[r²SCAN] amorphous-phase InGaZnO₄, O atom (bonded to 1 In, 1 Ga and 1 Zn; 2.48 Å from the defect) at interstitial H (charge +1; as a hydroxyl; nearest metals Zn at 2.2 Å, Zn at 2.4 Å, Zn at 2.7 Å, In at 2.7 Å and In at 2.9 Å) (remark: such values missed their lab check; a learned potential made the glass): quadrupole coupling C_Q of ¹⁷O = 4.73 MHz, field-gradient asymmetry η = 0.29
[LAK on r2SCAN geometries] amorphous In-Ga-Zn-O (In:Ga:Zn = 2:3:1), O atom (bonded to 3 Ga; 2.93 Å from the defect) at interstitial H (charge -1; as H on metal; nearest metals Ga at 1.8 Å, In at 2.0 Å, Ga at 2.8 Å, Ga at 3.0 Å and Ga at 3.2 Å) (remark: such values missed their lab check; a learned potential made the glass; usually not the lowest form at this charge): quadrupole coupling C_Q of ¹⁷O = 5.78 MHz
[HSE06 on r2SCAN geometries] amorphous In-Ga-Zn-O (In:Ga:Zn = 2:1:1), O atom (bonded to 4 In; 3.12 Å from the defect) at interstitial H (charge +1; as a hydroxyl; nearest metals Zn at 2.5 Å, Ga at 2.5 Å, In at 2.6 Å, Ga at 2.7 Å and In at 2.8 Å) (remark: such values missed their lab check; a learned potential made the glass): quadrupole coupling C_Q of ¹⁷O = 2.57 MHz
[r²SCAN] amorphous In-Ga-Zn oxide (In:Ga:Zn = 1:2:1), O atom (bonded to 3 Ga; 3.09 Å from the defect) at an O vacancy holding one H (charge +1; as H on metal; the missing O was bonded to 1 In, 2 Ga and 1 Zn; nearest metals Ga at 1.8 Å, In at 2.0 Å, Ga at 2.5 Å, Zn at 2.6 Å and Ga at 3.7 Å) (remark: such values missed their lab check; a learned potential made the glass): quadrupole coupling C_Q of ¹⁷O = 5.40 MHz, field-gradient asymmetry η = 0.71
[r²SCAN] amorphous Ga-Zn oxide (Ga:Zn = 1:5), O atom (bonded to 1 Ga and 3 Zn at 1.81 to 2.06 Å), defect-free, quenched sample 1 (remark: such values missed their lab check; a learned potential made the glass): quadrupole coupling C_Q of ¹⁷O = 3.88 MHz, field-gradient asymmetry η = 0.70
[LAK on r2SCAN geometries] amorphous In-Ga-Zn oxide (In:Ga:Zn = 5:1:3), O atom (bonded to 3 In and 1 Zn; 3.49 Å from the defect) at an O vacancy holding one H (charge -1; as H on metal; the missing O was bonded to 3 In and 1 Zn; nearest metals In at 1.9 Å, Zn at 2.3 Å, In at 2.3 Å, In at 2.5 Å and In at 3.7 Å) (remark: such values missed their lab check; a learned potential made the glass; it may ionize in a larger cell; metals trap two of the electrons, and in HSE06 such forms are almost never as stable as charge +1): quadrupole coupling C_Q of ¹⁷O = 1.92 MHz
[LAK on r2SCAN geometries] a-InZnO (In:Zn = 1:2), O atom (bonded to 1 In and 3 Zn; 3.97 Å from the defect) at an O vacancy (charge 0; the missing O was bonded to 4 In; nearest metals In at 1.7 Å, In at 1.8 Å, In at 2.5 Å, Zn at 2.9 Å and In at 2.9 Å) (remark: such values missed their lab check; a learned potential made the glass; includes a lasting rearrangement of the glass): quadrupole coupling C_Q of ¹⁷O = -2.68 MHz
[HSE06 on r2SCAN geometries] amorphous In-Ga-Zn-O (In:Ga:Zn = 2:2:1), O atom (bonded to 1 In and 2 Ga; 3.00 Å from the defect) at interstitial H (charge -1; as H on metal; nearest metals In at 1.9 Å, In at 2.0 Å, Ga at 2.8 Å, Ga at 3.0 Å and In at 3.3 Å) (remark: such values missed their lab check; a learned potential made the glass; usually not the lowest form at this charge): quadrupole coupling C_Q of ¹⁷O = 5.32 MHz
[HSE06 on r2SCAN geometries] amorphous In-Ga-Zn-O (In:Ga:Zn = 3:1:2), O atom (bonded to 2 In and 2 Zn; to 2 In and 1 Zn without the defect; 3.66 Å from the defect) at an O vacancy holding one H (charge +1; as H on metal; the missing O was bonded to 2 In and 2 Zn; nearest metals Zn at 1.8 Å, In at 2.1 Å, In at 2.5 Å, Zn at 2.6 Å and In at 3.1 Å) (remark: such values missed their lab check; a learned potential made the glass): quadrupole coupling C_Q of ¹⁷O = -3.29 MHz
[LAK on r2SCAN geometries] amorphous In-Ga-Zn-O (In:Ga:Zn = 4:1:1), O atom (bonded to 4 In; 2.91 Å from the defect) at interstitial H (charge -1; as a hydroxyl; nearest metals Zn at 2.2 Å, In at 2.4 Å, In at 2.6 Å, Ga at 2.7 Å and Zn at 3.2 Å) (remark: such values missed their lab check; a learned potential made the glass; the structure isn't a minimum in HSE06; metals trap two of the electrons, and in HSE06 such forms are almost never as stable as charge +1; includes a lasting rearrangement of the glass): quadrupole coupling C_Q of ¹⁷O = -2.01 MHz
[LAK on r2SCAN geometries] a-GaZnO (Ga:Zn = 1:2), O atom (bonded to 2 Ga and 1 Zn; to 2 Ga and 2 Zn without the defect; 2.26 Å from the defect) at an O vacancy holding two H (charge +2; as one H on metal and a hydroxyl; the missing O was bonded to 1 Ga and 3 Zn; nearest metals Ga at 1.9 Å, Zn at 1.9 Å, Zn at 2.1 Å, Zn at 2.8 Å and Zn at 3.3 Å) (remark: such values missed their lab check; a learned potential made the glass; the sign means little, as η is near 1): quadrupole coupling C_Q of ¹⁷O = 3.36 MHz
[HSE06 on r2SCAN geometries] amorphous In-Ga-Zn-O (In:Ga:Zn = 1:3:2), O atom (bonded to 1 In, 1 Ga and 2 Zn; 2.45 Å from the defect) at an O vacancy (charge +2; the missing O was bonded to 2 In and 2 Zn; nearest metals In at 2.0 Å, In at 2.2 Å, Zn at 2.7 Å, Zn at 3.2 Å and Zn at 3.7 Å) (remark: such values missed their lab check; a learned potential made the glass; the sign means little, as η is near 1): quadrupole coupling C_Q of ¹⁷O = -3.57 MHz
[HSE06 on r2SCAN geometries] amorphous In-Ga-Zn-O (In:Ga:Zn = 4:2:3), O atom (bonded to 1 In and 2 Zn; 3.91 Å from the defect) at an O vacancy holding one H (charge +1; as H on metal; the missing O was bonded to 2 In and 2 Zn; nearest metals In at 2.0 Å, Zn at 2.2 Å, In at 2.3 Å, Zn at 2.6 Å and In at 3.4 Å) (remark: such values missed their lab check; a learned potential made the glass): quadrupole coupling C_Q of ¹⁷O = 5.16 MHz
[r²SCAN] amorphous In-Ga-Zn-O (In:Ga:Zn = 1:1:4), O atom (bonded to 4 Zn; 3.65 Å from the defect) at an O vacancy holding one H (charge +1; as H on metal; the missing O was bonded to 2 Ga and 1 Zn; nearest metals Zn at 1.9 Å, Ga at 1.9 Å, Ga at 1.9 Å, Ga at 3.2 Å and Ga at 3.4 Å) (remark: such values missed their lab check; a learned potential made the glass; the sign means little, as η is near 1): quadrupole coupling C_Q of ¹⁷O = 2.78 MHz, field-gradient asymmetry η = 0.98
[HSE06 on r2SCAN geometries] amorphous-phase Ga₂O₃, O atom (bonded to 3 Ga at 1.85 to 1.90 Å) (the lower in coupling of 2 such), no defects, quench #1 (remark: such values missed their lab check; a learned potential made the glass): quadrupole coupling C_Q of ¹⁷O = 5.30 MHz
[r²SCAN] a-GaZnO (Ga:Zn = 2:1), O atom (bonded to 2 Ga and 1 Zn; 3.07 Å from the defect) at interstitial H (charge -1; as H on metal; nearest metals Ga at 1.6 Å, Ga at 1.9 Å, Ga at 2.6 Å, Zn at 2.7 Å and Zn at 3.2 Å) (remark: such values missed their lab check; a learned potential made the glass; usually not the lowest form at this charge): quadrupole coupling C_Q of ¹⁷O = 5.45 MHz, field-gradient asymmetry η = 0.89